Computed values

fergusonite LuNbO4, Pd_Lu center, 1 in 4 by r²SCAN+D3(BJ)-ATM → net spin moment of the cell 1 μB, largest spin moment on one atom 0.607 μB
cubic FrCdCl3 (No. 221), neutral V_Cd center, 40-atom cell by r²SCAN+D3(BJ) (remark: doubtful: the moment doesn't fit the electron count, so bands are partly filled on this k-mesh) → net spin moment of the cell 0.750 μB, largest spin moment on one atom 0.044 μB